DFT results

Task: estimate the r2SCAN with HSE06 band edges result for Sb on Te's site in marcasite FeTe2 (Pnnm) (in the growth that favours it most).
Answer: formation energy with Fermi level at valence band top (charge 0) 0.96 eV and formation energy with Fermi level at valence band top (charge -1) 0.97 eV

Task: estimate the r2SCAN result for the (0001) facet of lithium hexafluorobismuthate (LiBiF6) (R-3) (terminated by a half-occupied layer of Li over 3 F).
Answer: outer atoms move out from slab middle (Li) -0.67 Å

Q: What does r2SCAN+rVV10 with HSE06 band edges give for Zn on Sc's site in ScI3 (R-3) (remark: further charges may be stable)?
A: The zero phonon line (electron capture at charge 0) is 2.26 eV, the relaxation energy (electron capture at charge 0) is 0.87 eV, the mean phonon energy (electron capture at charge 0) is 14 meV, the lower bound on the Huang Rhys factor (electron capture at charge 0) is 61.9, the classical barrier to nonradiative capture (electron capture at charge 0) is 0.55 eV and the emission peak if radiative (electron capture at charge 0) is 1.39 eV.

Q: What does HSE06 give for the chlorine–magnesium complex (Cl_O–Mg_Zr) in monoclinic zirconium oxide (P2_1/c) (remark: the host may rearrange around Cl_O–Mg_Zr(+1))?
A: The metastable transition level above valence band (+2/+1) is 0.25 eV, the metastable transition level below conduction band (+2/+1) is 4.96 eV, the metastable transition level above valence band (+1/0) is 1.51 eV and the metastable transition level below conduction band (+1/0) is 3.70 eV.

Task: estimate the r2SCAN with HSE06 band edges result for a nickel atom occupying a copper lattice site in CuYSe2 (C2/m).
Answer: emission width at 300 K (hole capture at charge -1) 0.26 eV

Q: What does r2SCAN give for BiAuPd2(100) (Fm-3m) (terminated by a half-occupied layer of Pd over AuBi)?
A: The work function is 4.45 eV.

Task: estimate the r2SCAN result for the (10-1) surface of Cu2O(SO4) (C2/m) (ending in O over O and Cu, from the bulk band edges).
Answer: ionization energy 7.17 eV

Q: What does HSE06 give for a vacant oxygen site in cadmium telluromolybdate (CdMoTeO6) (P-42_1m) (Wyckoff position 4e at (0.18, 0.68, 0.43))?
A: The transition level above valence band (+2/+1) is 2.76 eV and the transition level below conduction band (+2/+1) is 1.56 eV.

Q: What does r2SCAN give for RhSrTeO6(10-12) (P-31c) (terminated by 4 O over RhTe, from the bulk band edges)?
A: The ionization energy is 5.78 eV.

Q: What does r2SCAN give for a dilute Ge solute in eta-AuSn4 (Ccce) (remark: it replaces Sn; with a chemical potential of 0.0 eV for the replaced atom)?
A: The heat of solution from its element is 0.41 eV.

Task: estimate the r2SCAN result for the (100) surface of PbAlO(BO3) (Pnma) (ending in O (out of 3 O) over B, 2 O (out of 3 O) and O).
Answer: surface energy 1.02 J/m²

Task: estimate the HSE06 result for N on Se's site in Ba2SiSe4 (P21/m) (site 4f at 0.01 0.51 0.28) (remark: further charges may be stable).
Answer: transition level above valence band (0/-1) 0.76 eV and transition level below conduction band (0/-1) 2.49 eV